First-principles data

Within DFT (r2SCAN), AgTiSnS4 (space group Imma) (-1% uniaxial strain along [001]) is found to have an average volume per atom of 21.3 Å3/atom. rhombohedral Cd4Zn3S6Se (space group R3m) was studied in Stillinger-Weber (force field), where its single-crystal elastic constant C44 equals 33.35 GPa, its Poisson's ratio (Hill) equals 0.281, its aggregate compressional wave velocity VP equals 5.120 km/s, its aggregate shear-wave velocity VS equals 2.824 km/s and its θD from the mean sound velocity equals 329.9 K. Within r2SCAN+rVV10, Ca2MnBr6 (space group R-3) is found to have a mass density of 3.744 g/cm^3, an average nearest-neighbour interatomic distance of 2.748 Å, an a-axis lattice constant of 7.093 Å, a lattice constant c of 18.77 Å and an average distance from the Br site to its 3 nearest neighbors of 2.829 Å. tetragonal TaRh (space group P4/nmm) was studied in DFT (r2SCAN), where its average volume per atom equals 16.0 Å3/atom. tetragonal MgZrZn (space group P4/nmm) was studied in hybrid DFT (HSE06) (remark: without LO-TO splitting), where its top zone-centre optical mode equals 232 1/cm. monoclinic SrMnNiGe2 (space group C2) was studied in HISS, where its mean density of states in a window of roughly ±0.4 eV centred on EF equals 0.295 states/eV per atom, its spin polarization around the Fermi energy equals 16.88 % and its maximum local spin moment equals 3.986 μ_B. zinc-blende SnTe was studied in SCAN (remark: doubtful: it includes the strain energy of another functional's geometry), where its formation energy per atom equals 0.09 eV atom⁻¹. As measured, SnTe (Fm-3m) has a formation enthalpy of -60.7 kJ/mol (298 K). Within rev-vdW-DF2, trigonal Ge2Sb2Se5 (space group P-3m1) ([1-100] axis strained uniaxially by +0.5%) is found to have an average transverse strain of -0.147 %.